{"compound": "ScMg2Ti4C2", "space_group": "R-3m", "method": "r2SCAN", "density ρ [g cm⁻³]": 3.50, "decomposition energy (negative if stable) [meV/atom]": 38, "energy of cohesion [eV per atom]": 5.07, "N(EF) [per eV per atom]": 0.44}
{"compound": "ordered LiHf0.5Ti0.5IrGe0.5Si0.5", "space_group": "P-4m2, #115", "method": "r2SCAN", "density ρ [g cm⁻³]": 10.66, "decomposition energy (negative if stable) [meV/atom]": 12, "energy of cohesion [eV per atom]": 5.48}
{"compound": "Na4AgPO4", "space_group": "P21/c", "method": "r2SCAN", "density ρ [g cm⁻³]": 3.28, "decomposition energy (negative if stable) [meV/atom]": 73, "energy of cohesion [eV per atom]": 4.03, "N(EF) [per eV per atom]": 0.06}
{"compound": "Ti3RuO8", "space_group": "P2/m", "method": "r²SCAN+U", "density ρ [g cm⁻³]": 4.90, "decomposition energy (negative if stable) [meV/atom]": 36}
{"compound": "germanium diselenide", "space_group": "R-3m, #166", "method": "rev-vdW-DF2", "density ρ [g cm⁻³]": 5.44, "decomposition energy (negative if stable) [meV/atom]": 94, "N(EF) [per eV per atom]": 0.48, "expt.": "GeSe2 (amorphous): density 4.22 g/cm³"}
{"compound": "K3AgO", "space_group": "Pm-3m, #221", "method": "r2SCAN", "density ρ [g cm⁻³]": 2.70, "decomposition energy (negative if stable) [meV/atom]": 60, "energy of cohesion [eV per atom]": 2.29}
{"compound": "L12 lanthanum tristannide", "method": "r2SCAN", "density ρ [g cm⁻³]": 7.43, "decomposition energy (negative if stable) [meV/atom]": 3, "energy of cohesion [eV per atom]": 3.99, "N(EF) [per eV per atom]": 0.71}
{"compound": "Ta2W3Ge2Si8", "space_group": "C2, #5", "method": "r²SCAN+rVV10", "density ρ [g cm⁻³]": 10.12, "decomposition energy (negative if stable) [meV/atom]": 125, "energy of cohesion [eV per atom]": 6.14, "N(EF) [per eV per atom]": 0.26}
{"compound": "DySF", "space_group": "P4/nmm", "method": "r²SCAN+rVV10", "density ρ [g cm⁻³]": 7.45, "decomposition energy (negative if stable) [meV/atom]": -38, "expt.": "density 7.31 g/cm³ (tetragonal PbFCl type, X-ray density)"}
{"compound": "Ti3Ru3AsP2", "space_group": "P3, #143", "method": "r2SCAN", "density ρ [g cm⁻³]": 7.65, "decomposition energy (negative if stable) [meV/atom]": 24, "energy of cohesion [eV per atom]": 5.72, "N(EF) [per eV per atom]": 0.81}
{"compound": "Ga3O4", "space_group": "C2/m", "method": "r2SCAN", "density ρ [g cm⁻³]": 5.01, "decomposition energy (negative if stable) [meV/atom]": 15, "energy of cohesion [eV per atom]": 4.81}
{"compound": "ordered Ge0.625Si0.375S2", "space_group": "P1, #1", "method": "optB86b-vdW", "density ρ [g cm⁻³]": 2.77, "decomposition energy (negative if stable) [meV/atom]": 23}
{"compound": "MnNiSn", "space_group": "F-43m, #216", "method": "r2SCAN", "density ρ [g cm⁻³]": 7.52, "decomposition energy (negative if stable) [meV/atom]": -5, "energy of cohesion [eV per atom]": 3.91, "N(EF) [per eV per atom]": 0.60}
{"compound": "HgSb2", "space_group": "R-3m", "method": "HSE06+D3", "density ρ [g cm⁻³]": 8.45, "decomposition energy (negative if stable) [meV/atom]": 134}
{"compound": "Zr3Zn4Al5", "space_group": "Pmmm, #47", "method": "r2SCAN", "density ρ [g cm⁻³]": 5.57, "decomposition energy (negative if stable) [meV/atom]": 6, "energy of cohesion [eV per atom]": 3.90, "N(EF) [per eV per atom]": 0.26}
{"compound": "InAl4N5", "space_group": "P21", "method": "r²SCAN+rVV10", "density ρ [g cm⁻³]": 4.33, "decomposition energy (negative if stable) [meV/atom]": 16, "energy of cohesion [eV per atom]": 5.52}
{"compound": "SeO2", "space_group": "P212121", "method": "r²SCAN+rVV10", "density ρ [g cm⁻³]": 4.26, "decomposition energy (negative if stable) [meV/atom]": 24, "energy of cohesion [eV per atom]": 3.53, "expt.": "SeO2 (downeyite, P42/mbc): density 4.161 g/cm³ (X-ray)"}
{"compound": "Ti3MoC3", "space_group": "Cmcm, #63", "method": "r2SCAN", "density ρ [g cm⁻³]": 5.81, "decomposition energy (negative if stable) [meV/atom]": 81, "energy of cohesion [eV per atom]": 6.83, "N(EF) [per eV per atom]": 0.28}
{"compound": "ordered Ta0.75Nb0.25N", "space_group": "P-6m2, #187", "method": "r2SCAN", "density ρ [g cm⁻³]": 13.30, "decomposition energy (negative if stable) [meV/atom]": 20, "energy of cohesion [eV per atom]": 7.52, "N(EF) [per eV per atom]": 0.03}
{"compound": "MoZnGa3", "space_group": "R-3m, #166", "method": "r2SCAN", "density ρ [g cm⁻³]": 6.13, "decomposition energy (negative if stable) [meV/atom]": 225, "energy of cohesion [eV per atom]": 3.06, "N(EF) [per eV per atom]": 0.68}
{"compound": "Na4Ca(CN2)3", "space_group": "Im-3m, #229", "method": "r2SCAN", "density ρ [g cm⁻³]": 2.25, "decomposition energy (negative if stable) [meV/atom]": -22, "energy of cohesion [eV per atom]": 4.87}
{"compound": "Ti3BeB5", "space_group": "Pmma, #51", "method": "r2SCAN", "density ρ [g cm⁻³]": 4.27, "energy of cohesion [eV per atom]": 6.36, "N(EF) [per eV per atom]": 0.195}
{"compound": "GeRuO4", "space_group": "Cmmm, #65", "method": "LDA", "density ρ [g cm⁻³]": 6.75, "decomposition energy (negative if stable) [meV/atom]": 108, "N(EF) [per eV per atom]": 0.31}
{"compound": "lithium superoxide", "space_group": "Cccm, #66", "method": "r2SCAN", "density ρ [g cm⁻³]": 1.86, "decomposition energy (negative if stable) [meV/atom]": 89, "energy of cohesion [eV per atom]": 3.34}
{"compound": "InGaP2", "space_group": "Pmn21", "method": "r²SCAN+rVV10", "density ρ [g cm⁻³]": 4.52, "energy of cohesion [eV per atom]": 3.61}
{"compound": "Na2WOF6", "space_group": "Cm, #8", "method": "r²SCAN+U+rVV10", "density ρ [g cm⁻³]": 4.40, "decomposition energy (negative if stable) [meV/atom]": -1}
{"compound": "Cs2Bi2V2WO12", "space_group": "C2/c, #15", "method": "r2SCAN", "density ρ [g cm⁻³]": 5.57, "energy of cohesion [eV per atom]": 5.21}
{"compound": "tin monophosphide", "space_group": "I4/mmm, #139", "method": "r2SCAN", "density ρ [g cm⁻³]": 5.32, "energy of cohesion [eV per atom]": 3.16, "N(EF) [per eV per atom]": 0.382, "expt.": "SnP (GeP type, tetragonal, I4mm): density 5.68 g/cm³ (high-pressure phase quenched to ambient, powder X-ray diffraction)"}
{"compound": "K2Na6PdGa", "space_group": "P4/nmm, #129", "method": "r2SCAN", "density ρ [g cm⁻³]": 1.67, "decomposition energy (negative if stable) [meV/atom]": 22, "energy of cohesion [eV per atom]": 1.63, "N(EF) [per eV per atom]": 0.46}
{"compound": "Na7CN2", "space_group": "P-3m1, #164", "method": "r2SCAN", "density ρ [g cm⁻³]": 1.20, "energy of cohesion [eV per atom]": 2.71, "N(EF) [per eV per atom]": 0.258}
{"compound": "TiV10RuSi4", "space_group": "I-42m", "method": "r2SCAN", "density ρ [g cm⁻³]": 6.18, "decomposition energy (negative if stable) [meV/atom]": 50, "energy of cohesion [eV per atom]": 5.32, "N(EF) [per eV per atom]": 1.06}
{"compound": "ScAl2N3", "space_group": "Cmc21", "method": "r2SCAN", "density ρ [g cm⁻³]": 3.39, "decomposition energy (negative if stable) [meV/atom]": 119, "energy of cohesion [eV per atom]": 5.96}